W(110) whose terrace holds 0.9 F atoms per nm², etch step *WO + *F → WOF(g) (the W is an adatom, and takes F from the terrace), 1.13 nm² cell by transition-state theory on r²SCAN+rVV10 (remark: not checked against measurements; the products lie above the transition state) => log10 k for crossing the barrier at 25 °C (k in s⁻¹) -5.0, log10 k for crossing the barrier at 250 °C (k in s⁻¹) 2.7, log10 k for crossing the barrier at 600 °C (k in s⁻¹) 6.8
substitutional Pt at a top-layer Si site of the Si-terminated NiSi<sub>2</sub>(111) surface by r²SCAN+rVV10 on rescaled rev-vdW-DF2 geometries (remark: the same calculation in rev-vdW-DF2 missed its lab check on pure metals) => substitutional formation energy E<sub>form</sub> (Pt supplied by solid platinum, Si removed to solid silicon) 0.77 eV, E<sub>segr</sub> from a like site at 4.6 Å depth to this site (negative if exothermic) 1.32 eV
NH<sub>2</sub>⁺ + Si + 2e⁻ fragmentation channel of gas-phase Si(NH<sub>2</sub>) under electron ionization by r²SCAN-D4//ωB97X-D3(BJ) (remark: not checked against measurements) => thermochemical threshold at 0 K 15.38 eV
wz-AlN with La on 16.7% of all cation sites, ordered into alternate cation layers along c, stress-free, Al40La8N48 cell by LDA (remark: the same calculation in r2SCAN+rVV10 missed its lab check) => electromechanical coupling coefficient k_t² 4.8 %
gallium monoarsenide, Zn substituting for Ga, charge -1 by PBEsol => direction-independent on-site spring constant k of zinc 7.1 eV/Å²
the gas-phase ion-pair formation e⁻ + FeF3 → FeF2⁺ + F⁻ + e⁻ by CCSD(T)//ωB97X-D3(BJ) (remark: not checked against measurements) => thermochemical threshold at 0 K 11.13 eV
Ir6Sn5B2 (P-62m), r2SCAN structure by r²SCAN + Boltzmann transport with a constant mean free path (remark: this method missed its lab check; the bands' parts of the mean Hall coefficient nearly cancel, so unequal scattering could change even its sign) => low-field Hall coefficient R<sub>0</sub> for H ∥ a at T = 295 K 2.38 ×10⁻¹⁰ m³/C, ordinary weak-field Hall coefficient at 295 K with the field along the c axis (negative for electron-like carriers) -0.055 ×10⁻¹⁰ m³/C, orientationally averaged weak-field ordinary Hall coefficient at 295 K 1.56 ×10⁻¹⁰ m³/C
B-Nb2O5 (C2/c), interstitial Li by HSE06 (remark: a lower state may be missing; a less sure level; may be too deep; the host's gap is unsure; this method missed its lab check) => E(+1/0) - E<sub>VBM</sub> 4.04 eV, E<sub>CBM</sub> - E(+1/0) 0.13 eV